Computed values

perovskite NdInO3, stress-free, space group Pnma, pseudocubic axes a ≤ b ≤ c; LDA (remark: the same calculation in PBEsol on the r2SCAN+rVV10 structure missed its lab check); electronic contribution to the permittivity along a: 4.65; electronic dielectric constant ε∞ along b: 4.88; cc component of the high-frequency dielectric tensor ε∞: 4.88